Simulation summary

[r²SCAN+rVV10] Co4Cu (110) surface in I4/m, tetragonal, 11.7 Å thick: net magnetic moment = 1.51 μB/atom